Calculated properties

crystal, symmetry, system, theory, remark, result
triclinic P4RuSi4, P1, "vacancy on the Si sublattice, Wyckoff position 1a (0.84, 0.97, 0.69)", hybrid DFT (HSE06), further charges may be stable, transition level above valence band (+1/0) 0.50 eV; transition level below conduction band (+1/0) 1.73 eV; transition level above valence band (0/-1) 1.08 eV; transition level below conduction band (0/-1) 1.16 eV; transition level above valence band (-1/-2) 1.52 eV; transition level below conduction band (-1/-2) 0.72 eV
KCuZrSe3, Cmcm, "(001) surface, ending in half a plane of KCuSe over Se", DFT (r2SCAN), -, outer atoms move out from slab middle (K) -0.42 Å; outer atoms move out from slab middle (Se) 0.19 Å; outer atoms move out from slab middle (Cu) -0.26 Å
rhombohedral DyO2Rb, R-3m, Ba-on-Rb substitution, r²SCAN with HSE06 band edges, further charges may be stable, unpaired electrons (charge +1) 0.00; unpaired electrons (charge 0) 1
orthorhombic InLaS3, Pnma, La antisite on the In site, hybrid DFT (HSE06), further charges may be stable, transition level above valence band (+2/0) 0.21 eV; transition level below conduction band (+2/0) 1.58 eV
CaFe4O6, Cmcm, "(001) surface, ending in O over Fe, from the bulk band edges", r²SCAN+U, -, ionization potential 5.29 eV
cubic NaPrTe2, Fd-3m, I-on-Te substitution, hybrid DFT (HSE06), 4f levels left out, transition level above valence band (+1/0) 1.60 eV; transition level below conduction band (+1/0) 0.02 eV
scheelite-type BaO4W, -, Nb-on-W substitution, DD-RSH-CAM, further charges may be stable, transition level above valence band (+1/-1) 3.07 eV; transition level below conduction band (+1/-1) 5.20 eV
rhombohedral EuO6RhSr3, R-3c, "(02-21) slab, O-terminated, with SrEuO (out of SrEuO2) and O beneath, from the bulk band edges", hybrid DFT (HSE06), -, electron affinity 1.80 eV
tetragonal CaGa2Se4, I422, Se antisite on the Ga site, r²SCAN+rVV10 with HSE06 band edges, further charges may be stable, transition level above valence band (+3/+2) 0.02 eV; transition level below conduction band (+3/+2) 2.61 eV; transition level above valence band (+2/+1) 0.03 eV; transition level below conduction band (+2/+1) 2.59 eV; transition level above valence band (0/-1) 1.45 eV; transition level below conduction band (0/-1) 1.18 eV
CdZn2S3, Cc, "F on S's site, site 4a at 0.14 0.09 0.39", r²SCAN with HSE06 band edges, -, unpaired electrons (charge +1) 0.00; unpaired electrons (charge 0) 1; unpaired electrons (charge -1) 0.00
orthorhombic ClHMnO, Pnma, -, r²SCAN+U+rVV10, -, calculated layer band gap 3.95 eV; calculated layer least direct gap 3.96 eV
rhombohedral MgZr2, R-3m, "(0001) slab, terminated by a half layer of Mg, with Zr beneath", DFT (r2SCAN), -, surface energy 1.34 J/m²
bixbyite In2O3, -, "diffusion of interstitial Be, 2+ charge state", hybrid DFT (HSE06), this method missed its lab check, migration barrier (in all three dimensions) 1.83 eV
rhombohedral Ba2NdO6Sb, R-3, La-on-Ba substitution, r²SCAN with HSE06 band edges, -, unpaired electrons (charge +1) 0.00; unpaired electrons (charge 0) 1; unpaired electrons (charge -1) 0.00
tetragonal Mg8Pd, I4/mmm, "(101) slab, terminated by a half layer of Mg2Pd, with 3 Mg beneath", DFT (r2SCAN), -, work function 3.63 eV
orthorhombic AgSe2Tm, P212121, Fe-on-Tm substitution, r²SCAN with HSE06 band edges, further charges may be stable, zero phonon line (electron capture at charge 0) 1.49 eV; relaxation energy (electron capture at charge 0) 0.27 eV; mean phonon energy (electron capture at charge 0) 17 meV; lower bound on the Huang Rhys factor (electron capture at charge 0) 15.3; classical barrier to nonradiative capture (electron capture at charge 0) 1.40 eV; emission peak if radiative (electron capture at charge 0) 1.22 eV